Calculated properties

crystal & system & method & remark & most stable charge state [e] \\
\hline
added Cd atom in a-InGaZnO$_{4}$ & Fermi level at mid-gap & r2SCAN+rVV10 on r2SCAN geometries & not checked against measurements; a learned potential made the glass & 2 \\
an extra Na atom in amorphous silicon oxycarbide with 9% C and no H & Fermi level at mid-gap & DD-PBE0 on r2SCAN geometries & not checked against measurements; the glass is a bond-switching model & 1 \\
added Rb atom in a-InGaZnO$_{4}$ & Fermi level at mid-gap & r²SCAN & not checked against measurements; a learned potential made the glass & 1 \\
one additional Cu atom in a low-density amorphous SiO$_{2}$ network & Fermi level at mid-gap & PBEsol on r2SCAN geometries & not checked against measurements; the glass is a bond-switching model & 1 \\